{"compound": "an O vacancy with added N near the interface of amorphous HfO2 on amorphous InGaZn4O7", "system": "2.7 Å into the amorphous InGaZn4O7 from interface 1", "method": "HISS", "remark": "one site in one model; the glass itself may hold the carrier; the defect moves or rebonds away from this site; includes a wider rearrangement of the stack; an unsure charge correction; its depth differs with its charge; the same calculation in HSE06 missed its lab check", "(+4/0) charge transition level above the VBM of amorphous InGaZn₄O₇ [eV]": 2.79, "(+4/-1) charge transition level above the VBM of amorphous InGaZn₄O₇ [eV]": 2.75}
{"compound": "N_O near the a-Al₂O₃/a-InGaZn₄O₇ interface", "system": "at a depth of 0.3 Å in amorphous Al₂O₃ from interface 1, with 1 Al, 1 Ga and 2 Zn nearest neighbors", "method": "HISS", "remark": "one site in one model; a metastable level in HSE06; includes a wider rearrangement of the stack; the same calculation in HSE06 missed its lab check", "(0/-1) charge transition level above the VBM of amorphous InGaZn₄O₇ [eV]": 1.78}